Q: What does ωB97M-V//ωB97X-D3(BJ) give for the gas-phase dissociation GeF4(PH3)⁺ (in loosely held pieces) → GeF4⁺ + PH3 (remark: not checked against measurements)?
A: The ΔE_diss(0 K) is 5.12 eV.

Q: What does r²SCAN+rVV10 give for the reaction C11H19O2* + H* → Hthd at a full inhibitor layer of 2,2,6,6-tetramethyl-3,5-heptanedione (enol) (bound by Hthd + OH* → C11H19O2* + H2O; 1.8 per nm²) on amorphous Al2O3 film surface with an areal OH density of 7.2/nm² (surface cell area 1.11 nm²) (remark: crowded by its periodic images; one patch of a glass that a learned potential made; the slab has a lower form)?
A: The dTS(H–O) of the bond formed in the reaction is 0.98 Å, the dTS(O–H) of the bond cleaved in the reaction is 2.29 Å, the shorter of the two scissile oxygen–aluminum bond distances at the transition state is 1.86 Å, the oxygen–aluminum distance in the transition state for the longer of the two such bonds broken in the reaction is 3.34 Å, the lower bound on the imaginary frequency of the transition state is 137 cm^-1 and the ΔZPE‡ is 0.00 eV.

Task: estimate the scalar-relativistic ωB97M-V result for an isolated neutral Ru–Te atom pair (CM-frame energies, classical scattering off the repulsive wall of the lowest electronic state found) (remark: not checked against measurements).
Answer: momentum-transport cross section for collisions at 100 eV 5.39 Å², momentum-transport cross section for collisions at 300 eV 3.49 Å², momentum-transport cross section for collisions at 1000 eV 1.94 Å² and momentum-transport cross section for collisions at 3000 eV 1.06 Å²

Q: What does binary-encounter-Bethe (BEB) theory on Hartree-Fock orbitals with an ωB97M-V threshold give for gaseous SiH2(NiPr2) (name: (diisopropylamido)dihydridosilicon) (remark: not checked against measurements)?
A: The total electron impact ionisation cross-section at 50 eV is 20.6 Å², the total electron impact ionisation cross-section at 70 eV is 21.7 Å², the total electron impact ionisation cross-section at 100 eV is 21.1 Å², the total electron impact ionisation cross-section at 200 eV is 16.6 Å², the total electron impact ionisation cross-section at 500 eV is 9.62 Å² and the total electron impact ionisation cross-section at 1000 eV is 5.80 Å².

Task: estimate the PBE0-D3(BJ) result for the gas-phase reaction SeMe(NiPr2) → SeMe + NiPr2 (remark: not checked against measurements).
Answer: bond dissociation enthalpy at 298 K 187.5 kJ mol⁻¹ and entropy of reaction, ΔS_rxn (T = 298 K, P = 1 bar) 184 J/(mol K)

Task: estimate the harmonic transition-state theory on optB88-vdW//rev-vdW-DF2 result for scission of surface-bound CH3NH2 into surface-bound CH3 and NH2 on Ru(10-11) (remark: the same calculation in rev-vdW-DF2 missed its lab check on barriers).
Answer: log10 of the forward rate constant in s⁻¹ at 200 °C -3.8, log10 of the forward rate constant in s⁻¹ at 300 °C -0.8, log10 of the forward rate constant in s⁻¹ at 400 °C 1.2, log₁₀(k_−1/s⁻¹), reverse step, per site with θ = 1 for each reacting adsorbate, T = 300 °C -7.6 and log10 of the fraction of gas-phase collisions with the surface that lead to reaction at 300 °C -5.3

Q: What does r²SCAN give for Sn on Ga's site next to interstitial N in wurtzite GaN in P63mc (charge 0) (remark: such values missed their lab check, which had only other elements)?
A: The Ga 2p binding energy shift from the defect-free crystal in the initial-state approximation, for one atom 2.5 Å from the defect centre (lower value of 2 site types at this distance) is -0.38 eV, the initial-state ΔEB(Ga 2p) w.r.t. perfect crystal (one atom at r = 2.5 Å from defect center, higher-valued of 2 site types at this r) is -0.27 eV, the Ga 2p initial-state CLS (binding-energy scale, perfect-crystal reference) of one atom at a distance of 3.0 Å from the defect centre is 0.06 eV, the Ga 2p initial-state CLS (binding-energy scale, perfect-crystal reference) of one atom at a distance of 3.1 Å from the defect centre is -0.27 eV and the Ga 2p initial-state CLS (binding-energy scale, perfect-crystal reference) of one atom at a distance of 3.6 Å from the defect centre is -0.06 eV.

Q: What does a collision-limit estimate on CCSD(T)//PBE0-D3(BJ) give for the gas-phase reaction In(C5Me5) → In + C5Me5 (remark: not checked against measurements; spin-orbit coupling is treated only roughly)?
A: The log10(k∞,max/s⁻¹) at 200 °C is -13.4, the log10(k∞,max/s⁻¹) at 300 °C is -8.0 and the log10(k∞,max/s⁻¹) at 400 °C is -4.2.

Q: What does r²SCAN+rVV10 give for a shorted capacitor of wurtzite GaN (0001) between Mo(110) electrodes (8 cation planes thick, bcc Mo strained to fit the film, abrupt single-domain model, planes counted from the interface that the polarization points away from) (remark: not checked against measurements)?
A: The out-of-plane polar cation–anion displacement in cation layer 1 is 0.69 Å, the out-of-plane polar cation–anion displacement in cation layer 2 is 0.65 Å, the out-of-plane polar cation–anion displacement in cation layer 3 is 0.65 Å, the out-of-plane polar cation–anion displacement in cation layer 4 is 0.65 Å, the out-of-plane polar cation–anion displacement in cation layer 5 is 0.65 Å and the out-of-plane polar cation–anion displacement in cation layer 6 is 0.65 Å.

Q: What does HSE06 on r²SCAN geometries give for an O atom (bonded to 3 Ga; 2.89 Å from the defect) at an O vacancy holding one H (charge +1; as H on metal; the missing O was bonded to 3 Ga; nearest metals Ga at 1.7 Å, Ga at 2.5 Å, Ga at 2.6 Å, Ga at 3.6 Å and Ga at 3.6 Å) in amorphous Ga2O3 (remark: such values missed their lab check; a learned potential made the glass; includes a lasting rearrangement of the glass)?
A: The C_Q (e²qQ/h) of ¹⁷O is 6.37 MHz.

Q: What does r²SCAN + transition-state theory give for interstitial H in amorphous InGaZnO4 of low density (5.24 g/cm³) (168-atom sample no. 4) (remark: a learned potential made the glass; the activation energy is too high, to judge by measurements)?
A: The activation energy for defect diffusion (charge +1, 100–400 °C) is 1.17 eV and the base-10 logarithm of the diffusivity prefactor D0 in cm²/s in the +1 charge state, 100–400 °C is -2.5.

Task: estimate the ωB97X-D3(BJ) result for the gas-phase formation of GeCl3OCH3 and HCl from GeCl4 and CH3OH by protonolysis.
Answer: length of the reacting Ge–Cl bond in the first reactant 2.11 Å, Mayer bond order of the reacting Ge-Cl bond in the first reactant 1.12, atomic charge of Ge in the first reactant from Hirshfeld population analysis 0.42 e, reacting H-O bond distance in reactant 2 0.96 Å and Mayer bond order of the reacting H-O bond in the second reactant 0.98

Task: estimate the r²SCAN ΔSCF result for an O atom (bonded to 3 Hf at 2.00 to 2.18 Å; 4.3 Å into the monoclinic HfO2(010) from the electrode's outer plane) in a stack of monoclinic HfO2(010) sandwiched between TiN(001) electrodes with an excess of 3.7 O atoms/nm² (remark: atoms' shifts narrowly missed their lab check; one small model of the interface; the oxide's binding energies are probably too high).
Answer: binding energy of the oxygen 1s core level from the Fermi energy, calibrated using one experimental line 530.57 eV

Task: estimate the PBEsol + non-self-consistent spin-orbit coupling on rescaled r²SCAN geometries result for a freestanding 1.33 nm (111) film of Ir in Fm-3m, No. 225 (6-monolayer film, J ∥ [1-21], 300 K) (remark: not checked against measurements).
Answer: conductance per unit width in the ballistic limit 27.6 G₀/nm, ballistic Landauer conductance per cross-sectional area G/A 1.61 ×10¹⁵ S/m², specific ballistic conductance (G/A) divided by its bulk value 0.839 and conductivity relative to bulk at the same constant relaxation time 0.635

Task: estimate the r²SCAN result for nitrogen substituting for oxygen in amorphous indium gallium zinc oxide (In:Ga:Zn = 1:1:2) (in place of an O atom that had two Ga neighbors at 1.86 and 1.88 Å and one Zn neighbor at 1.99 Å) (remark: a learned potential made the glass; not checked against measurements, and a related check on crystals missed; one site in one model; includes a lasting rearrangement of the glass).
Answer: trap level Et − Ev (+/-) 0.31 eV

Task: estimate the LDA result for gallium-doped tetragonal Hf0.5Zr0.5O2 (space group P42/nmc) with Ga on 6.25% of its cation sites and compensating vacancies on 1.56% of its O sites (lattice-matched to the polar phase's (001) plane under -1% biaxial strain, own minimum-energy orientation, cation disorder from a single Hf15Zr15Ga2O63 SQS) (remark: not checked against measurements).
Answer: smallest of the three pseudocubic lattice parameters 4.936 Å, intermediate pseudocubic lattice parameter 5.025 Å and max(apc, bpc, cpc) 5.133 Å